DFT results

Calculations on NaCu2 [Fd-3m] with AM05 yield a ΔH$_{f}$ of 0.19 eV per atom. With PBE, we obtain for SnCd$_{4}$SiO$_{8}$ [No. 10] a ΔH$_{f}$ of -1.43 eV per atom. Calculations on NaSrTa2O6 [Cmmm] with LDA yield a ΔH$_{f}$ of -3.18 eV per atom. Calculations on TiHfN$_{2}$ [No. 187] with PET-OMAD-S (machine-learned potential) yield a ΔH$_{f}$ of -1.86 eV per atom. Calculations on CdPtSeTe [No. 123] with r2SCAN yield a ΔH$_{f}$ of -0.28 eV per atom. Calculations on Ni$_{6}$PtPd [No. 123] with optB88-vdW yield a ΔH$_{f}$ of -0.02 eV per atom. Calculations on Co$_{4}$SiGe$_{3}$ [No. 146] with PBE (remark: doubtful: it includes the strain energy of another functional's geometry) yield a ΔH$_{f}$ of -0.26 eV per atom. With PBE+D3(BJ), we obtain for AlB5P6 [P-62m] a ΔH$_{f}$ of 0.12 eV per atom. Calculations on FeSiAs [No. 216] with LDA yield a ΔH$_{f}$ of -0.24 eV per atom. With PBEsol, we obtain for Cd₂Hg₂SSeTe₂ [Pmm2, no. 25] (remark: doubtful: it includes the strain energy of another functional's geometry) a ΔH$_{f}$ of -0.32 eV per atom. Calculations on TiNb3N2 [Imm2] with r2SCAN yield a ΔH$_{f}$ of -1.07 eV per atom. With LDA, we obtain for ReMo$_{2}$TiS$_{8}$ [No. 156] (remark: doubtful: it includes the strain energy of another functional's geometry) a ΔH$_{f}$ of -1.16 eV per atom. With PBE+D3(BJ), we obtain for MgO [No. 129] a ΔH$_{f}$ of -2.29 eV per atom. Measurements on MgO (Fm-3m) find a formation enthalpy of -597.98 kJ/mol, or -3.0988 eV/atom (298 K, fine-crystalline). Calculations on Nb$_{3}$VHf$_{2}$N$_{6}$ [No. 156] with LDA yield a ΔH$_{f}$ of -1.67 eV per atom. With SevenNet-0 (machine-learned potential), we obtain for Rb$_{4}$AsF [No. 166] a ΔH$_{f}$ of -0.88 eV per atom. Calculations on TiTaC2 [P4/mmm] with PBE yield a ΔH$_{f}$ of -0.83 eV per atom.